DFT results

formula; case; theory; remark; result
Al(C₂H₅)₃ adsorbed on Al-terminated Al₃Ti(110) precovered with 10.0 Cl per nm²; 1.4 nm² cell; RPBE//rev-vdW-DF2; "the same calculation in rev-vdW-DF2 missed its lab check on clean surfaces; the surface itself rearranges; the layer has a lower arrangement that the search missed; may include a further rebuilding of the surface"; adsorption energy E_ads (negative = bound) 0.48 eV
N₂O adsorbed on GaN(0001) with NH₂ on 3/4 of the top Ga atoms and NH₃ on the remaining 1/4; coverage 0.95 per nm², intact; ωB97M-V//r²SCAN+rVV10; "not checked against measurements; the slab has an unscreened polarization field"; adsorption energy (negative if bound) -0.22 eV